First-principles data

crystal  space group  system  functional  Δμ_tot of the cell upon incorporation of a single S atom [Bohr magnetons]
monoclinic AsGe2Te6  C2/c, #15  S interstitial (S_i)  r2SCAN+rVV10  0.00